AlMe2Cl adsorbed on GaAs(100)-(2×2), ending in As dimers with one H each (coverage 0.78 per nm², intact) was studied in rev-vdW-DF2//r2SCAN+rVV10 (remark: not checked against measurements), where its binding energy relative to ½ (Me2AlCl)2 in the gas phase (negative = more stable than the free molecule) equals -0.33 eV.
a single CH₄ molecule on a free-standing h-BN monolayer with a pore formed by removing one six-membered ring and passivating each of the 6 edge atoms with one H was studied in RPBE-D3(0) on r2SCAN+rVV10 geometries (remark: r2SCAN+rVV10 missed its lab check on the few such cases measured), where its adsorption energy (in its physisorption well on the way out, negative if bound) equals -0.145 eV and its adsorption energy (in its physisorption well on the way in, negative if bound) equals -0.141 eV.
AlMe3 adsorbed on hydroxylated monoclinic HfO2(-111), with 2.3 terminal OH and 2.3 bridging OH per nm² (coverage 0.76 per nm², intact) was studied in rev-vdW-DF2//r2SCAN+rVV10 (remark: not checked against measurements), where its E_ad with ½ E(Al2Me6) as the gas-phase reference equals -1.21 eV.
AlMe3 adsorbed on bare zinc-blende ZnS(110) (intact molecule, surface coverage 0.82 nm^-2) was studied in r2SCAN+rVV10 (remark: this method missed its lab check), where its E_ad with ½ E(Al2Me6) as the gas-phase reference equals -0.66 eV.
Within r2SCAN+rVV10, AlCl3 adsorbed on α-quartz SiO2(10-10) with 7.6 vicinal silanols per nm² (intact molecule, surface coverage 0.76 nm^-2) (remark: this method missed its lab check) is found to have an E_ad referenced to 0.5 Al₂Cl₆ of -1.07 eV.
BH3 adsorbed on Ir(111), with a quarter layer of O in fcc hollows (2×2) (coverage 0.98 per nm², intact) was studied in vdW-DF2 (remark: not checked against measurements; at best metastable, as a reacted form is lower in r2SCAN+rVV10), where its E_ad referenced to 0.5 B₂H₆ equals 0.17 eV.
Si adsorbed on Mo(111) (Si at 1.9 at./nm², strongest binding site) was studied in BEEF-vdW on rescaled rev-vdW-DF2 geometries (remark: the same calculation in rev-vdW-DF2 missed its lab check on pure metals), where its adsorption energy (Si taken from solid Si, negative if exothermic) equals -1.57 eV.
Within HSE06-D3(BJ)//r2SCAN+rVV10, the reaction As4(g) → As4* (adsorption of a growth species) on H-capped (2×2) InP(001) (one H on each dimer, 1.39 nm² cell) (remark: not checked against measurements) is found to have an adsorption energy (negative if bound) of -0.99 eV.
H(ads) on the Al-terminated (100) face of RuAl (H at 1.4 at./nm², strongest binding site) was studied in rev-vdW-DF2 (remark: this method missed its lab check on pure metals), where its reaction energy for 1/2 H₂(g) → H(ads) (negative means exothermic) equals -0.26 eV.
Within rev-vdW-DF2, H(ads) on the Si-terminated (101̄2) face of TaSi₂ (H at 1.0 at./nm², strongest binding site) (remark: this method missed its lab check on pure metals) is found to have a reaction energy for 1/2 H₂(g) → H(ads) (negative means exothermic) of -0.34 eV.
AlMe2Cl on clean GaN(101̄0) (intact molecule, surface coverage 1.01 nm^-2) was studied in r2SCAN+rVV10 (remark: not checked against measurements; at best metastable, as a reacted form is lower in r2SCAN+rVV10), where its binding energy relative to ½ (Me2AlCl)2 in the gas phase (negative = more stable than the free molecule) equals -2.24 eV.
AlMe2Cl adsorbed on AlN(0001), with OH on three in four of the top Al atoms and H2O on the rest (intact molecule, surface coverage 1.00 nm^-2) was studied in ωB97M-V//r2SCAN+rVV10 (remark: not checked against measurements; the slab has an unscreened polarization field; the surface is metastable, as it has a lower form), where its binding energy relative to ½ (Me2AlCl)2 in the gas phase (negative = more stable than the free molecule) equals -0.97 eV.
Within HSE06-D3//r2SCAN+rVV10, AlCl₃ adsorption on hydroxylated hexagonal La₂O₃(0001), OH coverage 10.0 nm⁻² (intact molecule, surface coverage 0.83 nm^-2) (remark: not checked against measurements; partly dissociated, with a bond stretched by over 18%; one of several forms of this termination; the surface is metastable, as it has a lower form; a bond of the surface opens) is found to have an E_ad referenced to 0.5 Al₂Cl₆ of -3.60 eV.
Within rev-vdW-DF2, dimethylaluminum chloride on clean Pd(111) (intact molecule, surface coverage 0.95 nm^-2) (remark: the same calculation in r2SCAN+rVV10 missed its lab check; partly dissociated, with a bond stretched by over 18%) is found to have a binding energy relative to ½ (Me2AlCl)2 in the gas phase (negative = more stable than the free molecule) of -1.25 eV.
Within RPBE-D3(0) on r2SCAN+rVV10 geometries, one CO molecule on free-standing graphene with a six-atom hole (one ring) whose 6 rim atoms are replaced by O (remark: r2SCAN+rVV10 missed its lab check on the few such cases measured) is found to have an E(physisorbed system) − E(clean surface) − E(free adsorbate) of -0.141 eV.
The reaction As2(g) → As2* (adsorption of a growth species) on clean AlAs(110) (1.36 nm² cell) was studied in RPBE//r2SCAN+rVV10 (remark: not checked against measurements), where its E_ad (< 0 for a bound adsorbate) equals -0.74 eV.
AlMe2Cl adsorbed on hydroxylated rutile SnO2(110), with 4.7 terminal OH and 4.7 bridging OH per nm² (intact molecule, surface coverage 0.78 nm^-2) was studied in RPBE-D3//r2SCAN+rVV10 (remark: not checked against measurements; depends on the slab's thickness; at best metastable, as a reacted form is lower in r2SCAN+rVV10; a bond of the surface opens), where its binding energy relative to ½ (Me2AlCl)2 in the gas phase (negative = more stable than the free molecule) equals -0.90 eV.
Within HSE06-D3(BJ) on r2SCAN+rVV10 geometries, one HF molecule on free-standing monolayer 1H-WSe2 with two Se vacancies, one in each face and as close as they can be (remark: r2SCAN+rVV10 missed its lab check on the few such cases measured; the molecule can also react with the sheet) is found to have an E(physisorbed system) − E(clean surface) − E(free adsorbate) of -0.310 eV.
N(ads) on the Si-terminated (011) face of IrSi (axes b < a < c, 1.3 N atoms/nm², most stable site) was studied in RPBE on rescaled rev-vdW-DF2 geometries (remark: the same calculation in rev-vdW-DF2 missed its lab check on pure metals), where its reaction energy ΔE of NH₃(g) → N(ads) + 3/2 H₂(g) (ΔE < 0 exothermic) equals 1.88 eV.
DMAC on Si(110) with every top-layer Si atom capped by one H (intact molecule, surface coverage 0.80 nm^-2) was studied in r2SCAN+rVV10 (remark: not checked against measurements), where its binding energy relative to ½ (Me2AlCl)2 in the gas phase (negative = more stable than the free molecule) equals 0.22 eV.
Within r2SCAN+rVV10, one Ne atom on free-standing monolayer 1H-WS2 with two S vacancies, one in each face and as close as they can be (remark: r2SCAN+rVV10 missed its lab check on the few such cases measured) is found to have an E(physisorbed system) − E(clean surface) − E(free adsorbate) of -0.085 eV.
Within RPBE on rescaled rev-vdW-DF2 geometries, H adsorbed on Ru(101̄0) (H at 1.4 at./nm², strongest binding site) (remark: the same calculation in rev-vdW-DF2 missed its lab check on pure metals) is found to have a reaction energy for 1/2 H₂(g) → H(ads) (negative means exothermic) of -0.43 eV.
Within vdW-DF2, AlCl3 adsorbed on bare β-Mo2N(001) (coverage 0.69 per nm², intact) (remark: the same calculation in r2SCAN+rVV10 missed its lab check; the surface is metastable, as it has a lower form) is found to have an E_ad referenced to 0.5 Al₂Cl₆ of -1.63 eV.
unsupported defect-free hexagonal BL SiO₂ carrying a single helium atom was studied in HSE06-D3(BJ) on r2SCAN+rVV10 geometries (remark: r2SCAN+rVV10 missed its lab check on the few such cases measured), where its E(physisorbed system) − E(clean surface) − E(free adsorbate) equals -0.026 eV and its energy at the in-pore minimum relative to the free gas equals -0.025 eV.